Within r2SCAN+rVV10, KTbTe2 [R-3m] (remark: 4f moments left out) is found to have a net moment of 0.00 μB per atom.

U2SbN2 [I4/mmm, tetragonal] was studied in r²SCAN, where its density equals 11.04 g/cm³, its energy above competing phases equals -171 meV/atom, its cohesive energy equals 6.10 eV/atom and its states at Fermi level equals 0.47 per eV per atom. Experimentally, U2SbN2 (I4/mmm) has a density of 11.116 g/cm³ ((Na0.25Bi0.75)2O2Cl type, X-ray density).

K2NiSb2 [Cmcm] was studied in r²SCAN, where its volume equals 31.2 Å³ per atom.

ReOCl3 [C2/m, monoclinic] was studied in r2SCAN+rVV10, where its density equals 4.80 g/cm³, its energy above competing phases equals -22 meV/atom, its cohesive energy equals 4.10 eV/atom and its states at Fermi level equals 0.10 per eV per atom.

Lu2SbSe3I3 [Cm] was studied in HSE, where its calculated band gap equals 2.58 eV.

Within r²SCAN, the chromium oxide CrO2 [R-3m, rhombohedral] (remark: the magnetic order is undecided) is found to have a net moment of 0.67 μB per atom. Experiment gives CrO2 (P42/mnm) a saturation moment per atom of 0.677 μB.

Within r²SCAN, TiFeCo2 [P4/mmm] is found to have an energy of formation of -0.30 eV per atom.

Y4Pt7Ga6 intermetallic [Im-3m, cubic] was studied in r²SCAN, where its net moment equals 0.00 μB per atom.

the thallium barium tantalum selenide TlBaTaSe4 [P21/m, monoclinic] was studied in GGA-PBE, where its energy of formation equals -1.09 eV per atom.

Within r2SCAN+U, the manganese oxide MnO [P63/mmc, hexagonal] is found to have a calculated least direct gap of 2.09 eV.

Within r²SCAN, the osmium germanide OsGe2 [P4/mmm, tetragonal] is found to have a net moment of 0.00 μB per atom.

the sodium manganese indium sulfide NaMnInS3 [Cmcm, orthorhombic] was studied in r2SCAN, by a search for non-collinear orders, where its net moment with spins free to turn equals 0.00 μB per formula unit.

RhGeAs [Pmn21, orthorhombic] was studied in r2SCAN+rVV10, where its density equals 8.28 g/cm³, its cohesive energy equals 4.76 eV/atom and its states at Fermi level equals 0.22 per eV per atom.

CsBaPtAu [F-43m] was studied in r²SCAN, where its net moment equals 0.00 μB per atom.

Lu4B2O9 [P1, triclinic] was studied in PBE0, where its volume equals 12.1 Å³ per atom.

Ta2V3Al15 intermetallic [I4/mmm, tetragonal] was studied in GGA-PBE, where its calculated band gap equals 0.00 eV.

zinc-blende MgSe [F-43m] was studied in r2SCANh, where its calculated band gap equals 3.87 eV. When it is measured, the band gap is 4.05 eV (zinc blende, 300 K).

Li2GeC3Br4 [P-3m1, trigonal] was studied in r2SCAN+rVV10, where its volume equals 21.9 Å³ per atom.

Sr2YPO6 [Fm-3m, cubic] was studied in r²SCAN, where its density equals 5.39 g/cm³, its energy above competing phases equals 249 meV/atom and its cohesive energy equals 5.89 eV/atom.

the cesium scandium telluride CsScTe2 [I-42d, tetragonal] was studied in r²SCAN, where its density equals 3.91 g/cm³, its energy above competing phases equals 123 meV/atom and its cohesive energy equals 3.66 eV/atom.

MnGeN2 [P-4m2, tetragonal] was studied in r2SCAN+rVV10, where its density equals 5.64 g/cm³, its energy above competing phases equals 14 meV/atom and its cohesive energy equals 4.72 eV/atom. Experiment gives MnGeN2 (MgGeN2 type, orthorhombic, Pna21) a density of 5.15 g/cm³ (hydrostatic displacement in CCl4).

Within r2SCAN+rVV10, the barium mercury telluride BaHgTe2 [R-3m, rhombohedral] is found to have a calculated least direct gap of 2.24 eV.

Within r2SCAN+U, the sodium manganese oxide Na2Mn9O18 [Pbam, orthorhombic] is found to have a density of 4.37 g/cm³ and an energy above competing phases of 48 meV/atom.

Within r2SCAN+rVV10, Na2Se2 [P63/mmc] is found to have a volume of 24.7 Å³ per atom.

Within HSE, KTm(SO4)2 [C2/m, monoclinic] (remark: 4f levels left out) is found to have a calculated band gap of 7.70 eV.

Within r2SCAN+rVV10, ordered Ba0.5Sr0.5S2 [P4/nbm, tetragonal] is found to have a volume of 25.4 Å³ per atom.

the cesium copper zinc selenide CsCuZn2Se3 [Ama2, orthorhombic] was studied in r2SCAN+rVV10, where its energy of formation equals -0.82 eV per atom.

Within r²SCAN, the thorium manganese cobalt germanide ThMnCoGe2 [I-4m2, tetragonal] is found to have a volume of 17.8 Å³ per atom.

Within r2SCAN+rVV10, the silver gold telluride Ag3AuTe2 [P-1, triclinic] is found to have a net moment of 0.00 μB per atom.

Within r²SCAN, Au2ReCl6 [Fm-3m] is found to have a largest atomic moment of 1.61 μB, a magnetisation of 0.00 T, a size of the spin polarisation at Fermi level of 0.0 % and a lead of parallel spins over the best other order of -79 meV per magnetic atom.

the cesium barium chloride CsBaCl3 [Imma, orthorhombic] was studied in r2SCAN+rVV10, where its energy of formation equals -2.67 eV per atom.

Ti4MnN2 [I4/mmm] was studied in r²SCAN, where its energy of formation equals -1.24 eV per atom.